Computed values

LAK on r2SCAN geometries run on magnesium-doped P6₃mc ZnO with 1.39% substitution on the zinc sublattice (5.9×10²⁰ dopant atoms/cm³), periodically doped with neutral impurities, r2SCAN cell parameters from before doping, excluding SOC (remark: the same calculation in HSE06 missed its lab check) finished: calculated change in E_g with doping (host-like valence edge to host-like conduction edge) = 0.032 eV
hybrid DFT (HSE06) run on alpha-quartz SiO2, Pb atom occupying a Si lattice site (Pb_Si), ground-state structure at each charge state q (remark: not checked against measurements) finished: lowest eigenvalue of the elastic dipole tensor in charge state 0 (positive for lattice expansion) = -0.6 eV, second-largest principal component of the elastic dipole tensor for charge state 0 (positive if the defect expands the lattice) = 2.4 eV, largest principal value of the elastic dipole tensor in charge state 0 (positive for lattice expansion) = 6.8 eV
HSE06 on r2SCAN+rVV10 geometries run on monoclinic (P21/c) ZrO2 with Sb on 12.5% of the cation sites and compensating vacancies on 3.12% of the O sites, stress-free, one quasi-random Zr28Sb4O62 cell (remark: not checked against measurements) finished: calculated E_g (counting any defect levels) = 2.9 eV
optB88-vdW//r2SCAN+rVV10 run on bare (0001) face of ruthenium, reaction TiCl4 → TiCl3* + Cl* at a full inhibitor layer of acetylacetone (enol) (bound by Hacac → C5H7O2* + ½ H2; 2.5 per nm²), less one molecule per cell,, 1.57 nm² supercell (remark: not checked against measurements; other bonds change too) finished: energy change of reaction from isolated reactants to adsorbed products = -1.82 eV
rev-vdW-DF2//r2SCAN+rVV10 run on bare Cu(111), (cyclopentadienyl)tris(dimethylamido)hafnium adsorbed on a full inhibitor layer of 1,2,4-triazole (bound by triazole → C2H2N3* + ½ H2; 5.4 per nm²), less one molecule per cell,, 1.48 nm² cell (remark: not checked against measurements; the inhibitors move aside, over an unknown barrier) finished: E_ads of the molecule (negative = bound) = -1.13 eV
DFT (PBEsol) run on rock-salt TiN, diffusion of the Pd_Ti-Vac_Ti complex, path: the lowest for long-range travel (remark: a rival form or path lies close; not checked against measurements) finished: lowest principal component of the activation elastic dipole tensor, transition state minus the orientation average of the ground state (positive if the crystal expands) = 0.0 eV, ΔP_2 (ΔP_1 ≤ ΔP_2 ≤ ΔP_3), principal values of the saddle-point elastic dipole minus the orientation-averaged ground-state dipole, positive = expansive = 9.4 eV, largest principal value of the saddle-point elastic dipole tensor relative to the orientationally averaged ground-state dipole tensor (positive for lattice expansion) = 19.3 eV
DFT (r2SCAN) run on Al solute at the Σ9 (221)[1-10] STGB in fcc Ir, substitutional at Ir site, 2.25 solute atoms/nm² finished: smallest distance between an aluminum atom and any iridium atom = 2.61 Å, Bader charge of the Al solute = 2.32 e, normal expansion relative to the clean grain boundary = -0.02 Å
DFT (r2SCAN) run on β-Si3N4, vacancy–O defect pair (Vac_Si–O_i), q = +3, point group C1 finished: average O–N bond length over 2 bonds to the defect O = 1.410 Å, net μ_spin = 1 μ_B
r2SCAN ΔSCF run on low-density a-InGaZnO4 model with ρ = 4.75 g·cm⁻³, O atom (of those within 4 Å) whose 1s level changes most at an O vacancy holding one H (charge -1; with two electrons trapped on metals) (remark: not checked against measurements; a learned potential made the glass; without the cell's charged background, about 0.2 eV higher per unit of positive charge; some sites may ionize in a larger cell; some sites aren't minima in HSE06; some sites include a lasting rearrangement of the glass; most sites are probably less stable than at charge +1) finished: O 1s ⟨ΔE_b⟩ over 24 sites (zero at the mean O binding energy of the film without defects) = -0.64 eV, O 1s chemical shift with respect to the average O 1s binding energy in the defect-free film, lowest of 24 sites = -1.39 eV, O 1s core-level shift (CLS) from the mean O 1s BE of the defect-free film, maximum across 24 sites = 0.18 eV, site-averaged oxygen 1s core-electron binding energy shift (ΔCEBE) for the 3 sites bonded to 1 gallium and 2 zinc atoms, relative to the oxygen mean in the defect-free film = -0.53 eV, site-averaged oxygen 1s core-electron binding energy shift (ΔCEBE) for the 3 sites bonded to 2 indium and 1 zinc atoms, relative to the oxygen mean in the defect-free film = -1.28 eV, ΔE_B(O 1s) relative to the O average in the defect-free film (mean of the 6 sites coordinated to 1 In, 1 Ga and 1 Zn) = -0.62 eV
DFT (r2SCAN) run on interstitial F in amorphous Ga2O3, mean over sites, Fermi level at the conduction band minimum, against ½F2 (remark: a learned potential made the glass; not checked against measurements) finished: E_form, charge state -1 = -3.65 eV
DFT (r2SCAN) run on amorphous phase of In-Ga-Zn-O with 4:2:3 cation stoichiometry, O atom (bonded to 1 Ga and 3 Zn; 3.46 Å from the defect) at an O vacancy (charge +2; the missing O was bonded to 1 In, 1 Ga and 1 Zn; nearest metals Zn at 2.0 Å, Ga at 2.5 Å, In at 2.5 Å, Zn at 3.2 Å and Ga at 3.6 Å) (remark: not checked against measurements; a learned potential made the glass; without the cell's charged background, about 0.2 eV higher per unit of positive charge; with the core hole its sign may differ) finished: initial-state chemical shift of the O 1s binding energy from its mean in the defect-free film = 0.51 eV, initial-state O 1s core-level shift (CLS) from the same atom's binding energy in the pristine structure = 0.39 eV
DFT (r2SCAN) run on scandium-doped GaN, hexagonal BN-like polymorph with planarity enforced, 50% cation-site doping, epitaxially strained to the (0001) plane of the wurtzite phase at -3% biaxial strain, single Ga24Sc24N48 SQS (remark: not checked against measurements) finished: a = 3.282 Å, lattice parameter c = 4.961 Å
harmonic transition-state theory on r2SCAN+rVV10//rev-vdW-DF2 run on MoO(OH)Cl2* dissociation to MoO2Cl2* and H* on the Mo/N termination of β-Mo2N(001) (remark: the same calculation in rev-vdW-DF2 missed its lab check on barriers) finished: log10(k_1/s⁻¹), forward step, T = 200 °C = 2.7, log10(k_1/s⁻¹), forward step, T = 300 °C = 4.4, log10(k_1/s⁻¹), forward step, T = 400 °C = 5.6, 300 °C reverse rate constant per site at unit coverages, log10(k/s⁻¹) = -2.1
r2SCAN+rVV10 run on an α-In2Se3-type monolayer of In2S3, at -2% biaxial strain, relaxed from a polar start, fourfold metal below and sixfold above (remark: not checked against measurements; another form is lower than the polar one) finished: lattice parameter = 3.792 Å, height difference h between the uppermost and lowermost atomic planes = 6.46 Å, height of the middle anion above the metals' mean = 0.364 Å, 2D polarization P_z (+z upward, normal to the layers) = -14.80 pC/m, electrostatic potential difference (top vacuum minus bottom vacuum) = -1.671 V, mean in-plane 2D stress (positive if tensile) = -2.60 N/m
r2SCAN-D4/SMD//B3LYP-D4 run on aqueous reaction of water with Si(NH2)3-NHSiH3 (a model cluster for silicon nitride) that breaks the Si–N bond with the help of H2PO4⁻, associative attack at 1 molar etchant, with 3 more water molecules included explicitly (remark: this method missed its lab check) finished: Gibbs free energy of the reactant complex relative to the separated reactants at 25 °C = 5.1 kJ mol⁻¹, Gibbs free energy of the first transition state (Si-O bond formation) relative to the separated reactants at 25 °C = 28.6 kJ mol⁻¹, ΔG of the first intermediate (adduct) vs. separated reactants at 25 °C = -1.0 kJ mol⁻¹, TS2 free energy referenced to the free reactants (H-transfer step, T = 25 °C) = -0.7 kJ mol⁻¹, relative free energy at 25 °C of the adduct formed as the second intermediate, with the sum of the isolated reactants set to zero = -24.3 kJ mol⁻¹, free energy of the third activated complex (H transfer) relative to the sum of the individual reactant free energies at 25 °C = -14.8 kJ mol⁻¹
hybrid DFT (HSE06) run on SrMgIn3 in I-4m2, no. 119, r2SCAN lattice parameters and atomic positions finished: product of bulk resistivity and electron mean free path for current along a, with constant mean free path = 20.4 ×10⁻¹⁶ Ω m², ρλ along the c axis at constant λ = 49.3 ×10⁻¹⁶ Ω m², ratio λ/⟨σ⟩ of mean free path to direction-averaged conductivity (constant λ) = 25.3 ×10⁻¹⁶ Ω m²